[DFT (r2SCAN)] Y,Mo-codoped polar orthorhombic ZrO2 (Pca2₁) with 6.25% Y and 3.12% Mo on the cation sites, stress-free, one quasi-random Zr29Y2MoO64 cell, uniform polarization reversal with the polar and spacer layers swapping roles (remark: not checked against measurements): ferroelectric switching energy barrier = 28.3 meV per formula unit, energy of the polarization-reversed state with respect to the starting state, for a fixed dopant arrangement = 1.9 meV per formula unit, half the switched polarization along c = 50.0 μC/cm2
[HISS] near-interface F-decorated C_Si defect in the polar-face SiO2/4H-SiC stack, 3.2 Å into the 4H-SiC from interface 1, the Si face, (0001), of 4H-SiC against SiO2 (remark: one site in one model; its depth differs with its charge; not checked against measurements): detachment energy of fluorine as a free atom, with the charge state staying at +1 = 2.89 eV, detachment energy of fluorine as a free atom, with the charge state staying at 0 = 0.86 eV, detachment energy of fluorine as a free atom, with the charge state staying at -1 = 1.46 eV, fluorine binding energy referenced to the isolated atom (Fermi energy at the center of the 4H-SiC bandgap, positive if favorable) = 1.02 eV, F binding energy E_b (free-atom reference, positive if bound, E_F at the 4H-SiC CBM) = 1.37 eV
[DFT (r2SCAN)] a-InZnO (In:Zn = 5:1), 12 Zn atoms, defect-free, quenched sample 5 (remark: such values missed their lab check; a learned potential made the glass): mean absolute ⁶⁷Zn quadrupolar coupling constant C_Q over all sites = 19.4 MHz, average magnitude of C_Q(⁶⁷Zn) for the 9 Zn atoms bonded to 4 O = 20.9 MHz, average magnitude of C_Q(⁶⁷Zn) for the 3 Zn atoms bonded to 5 O = 15.1 MHz
[TASK] near-interface V_O–H defect in the m-HfO2(001)/a-SiO2 stack, 0.7 Å into the monoclinic HfO2 from interface 1 (remark: one site in one model; a metastable level in HSE06; includes a wider rearrangement of the stack; its rebonding leaves an atom further out short of a bond; the same calculation in HSE06 missed its lab check): E_t − E_V (+1/0, m-HfO2) = 4.43 eV, E_t − E_V (0/-1, m-HfO2) = 4.44 eV
[rev-vdW-DF2//r2SCAN+rVV10] amorphous SiO2 with 4.1 OH per nm², etch step (*O)3Si(OH) + HF(g) + NH3(g) → (*O)2SiF(OH) + *OH + NH3(g) (HF breaking the Si-O back bond, with NH3 as the proton's relay), at a site where one Si atom starts bonded to O at 1.60, O at 1.63, O at 1.64, O at 1.64 Å, 1.45 nm² cell (remark: not checked against measurements; a proton is already shared or passed in the adsorbed state; one patch of a glass that a learned potential made; one site of one small amorphous model; the surface is metastable, as it has a lower form): total co-adsorption energy of the two molecules in the initial state, negative for binding = -1.81 eV
[DFT (r2SCAN)] CdTe (F-43m) with As replacing 6.25% of the Te atoms (9.0×10²⁰ cm⁻³), periodic array of neutral dopants, at the undoped r2SCAN+rVV10 lattice, no spin-orbit coupling (remark: not checked against measurements): band velocity at E_F normalised to the undoped value after correction for band folding by the dopant array = 1.01, spectral weight retained by the unfolded band at E_F = 81 %, As-projected weight of the band at E_F = 11 %, projection of the pristine host band onto the atom the dopant replaces, at the Fermi surface = 5.2 %
[optB88-vdW on rev-vdW-DF2 geometries] bare CoSi2(111), ending in a Si-Co-Si trilayer, ordered monolayer of the amine C6H7N (R-NH2 → RNH2*, R = phenyl), 3.28 molecules per nm², 2 per cell (remark: this kind of calculation missed its lab check; such changes were mostly too negative; noisy by about 0.05 eV; not every molecule is bonded to the surface): work function change upon coating = -1.60 eV
[PBEsol on HSE06 geometries] hexagonal La2O3 (space group P-3m1), defect pair of an Y-on-La substitution and a Sr-on-La substitution (Y_La–Sr_La), charge 0, spin 1/2, about C1 symmetry, nucleus: La with 7 O at 2.32 to 2.85 Å, 2.85 Å from the atom with the most spin (remark: a lower, rearranged state exists; the isotropic part lacks core polarization): isotropic HFCC for lanthanum-139 = -5.74 MHz, ¹³⁹La dipolar hyperfine term A_dip (A∥ = A_iso + 2A_dip) = 11.3 MHz
[HSE06+rVV10 on r2SCAN+rVV10 geometries] single Sr atom adsorbed on a free-standing 1H-MoS2 monolayer containing one substitutional Re at one Mo site (remark: not checked against measurements): penetration barrier through the sheet from the landing site = 7.32 eV
[r2SCAN+rVV10] bare GaAs(110), band of the antisymmetric C-H stretch of CH3 bonded to Si (6 modes per cell) at the reacting site after the step SiMe3(NMe2) → SiMe3* + NMe2*, 1.4 nm² cell (remark: the product may have lower forms): intensity-weighted band center in the harmonic approximation = 3088 cm⁻¹, anharmonic wavenumber estimated from a Morse potential = 2959 cm⁻¹, harmonic wavenumber with deuterium substituted for hydrogen = 2284 cm⁻¹
[RPBE//r2SCAN+rVV10] F-covered Cu(100) at a coverage of 7.9 F atoms/nm², starting from the clean surface, 1.01 nm² cell (remark: r2SCAN+rVV10 missed its lab check on level shifts): electron work function = 6.45 eV, work function change relative to the unmodified surface = 2.11 eV
[DFT-PBEsol] bare Ru(0001) surface, band of the Ru-Ti stretch of Ti bonded to three Cl and Ru (mixed with the Ti-Cl stretch of Cl bonded to two Ru and Ti; one mode per cell) at the reacting site after the step TiCl4 → TiCl3* + Cl*, 1.0 nm² cell (remark: such values missed their lab check in r2SCAN+rVV10; the product may have lower forms): ν̃_harm = 311 cm⁻¹
[PBEsol ΔSCF on r2SCAN+rVV10 geometries] hydroxyl-terminated monoclinic HfO2 (-111) (terminal OH: 2.3 nm⁻², bridging OH: 2.3 nm⁻², H2O: 2.3 nm⁻²), Hf atom (in C12H33HfN4; bonded to 4 N, and to 2 O of the surface) of reacted Hf(NEtMe)4 (turned into C12H33HfN4 (with H from the slab, on Hf and O)), coverage 0.76 per nm² (remark: its lab check passed, but had no case like this; other products may be lower; less sure for a transition metal in a compound): Hf 4f7/2 binding energy shift relative to the substrate peak = -0.15 eV
[DFT (r2SCAN)] Pd2Al3 (space group P-3m1), D513 structure, in shear on (11-20) along [0001], other stresses relaxed (remark: the indices depend on the axes' setting, which may be turned 180° about c from the usual one): d(Al–Al) (most elongated Al–Al bond, shear strain γ = 0%) = 2.860 Å, d(Al–Al) (most elongated Al–Al bond, shear strain γ = 1.4%) = 2.884 Å, d(Al–Al) (most elongated Al–Al bond, shear strain γ = 3.5%) = 2.921 Å, d(Al–Al) (most elongated Al–Al bond, shear strain γ = 7%) = 2.991 Å, d(Al–Al) (most elongated Al–Al bond, shear strain γ = 10.5%) = 3.072 Å, d(Al–Al) (most elongated Al–Al bond, shear strain γ = 14%) = 3.167 Å
[r2SCAN+rVV10//rev-vdW-DF2] reaction H2* + F* → HF* + H* on Si-terminated ZrSi2(021) (axes c < a < b) (remark: the same calculation in rev-vdW-DF2 missed its lab check): activation energy relative to the separately adsorbed reactants = 1.21 eV
[r2SCAN+rVV10] shorted capacitor of wurtzite Al0.67Sc0.33N (0001) on Pt(111) and under Ti(0001), 8 cation planes thick, ordered alloy with zigzag chains of the rarer cation, fcc Pt and hcp Ti strained to fit the film, single domain, polarized toward the top interface, planes counted from the interface that the polarization points away from (remark: not checked against measurements; an electrode reconstructed; an interface reacted): average Bader charge of the cations in cation plane 1 = 2.23 e, average Bader charge of the cations in cation plane 2 = 2.23 e, average Bader charge of the cations in cation plane 3 = 2.23 e, average Bader charge of the cations in cation plane 4 = 2.23 e, average Bader charge of the cations in cation plane 5 = 2.23 e, average Bader charge of the cations in cation plane 6 = 2.23 e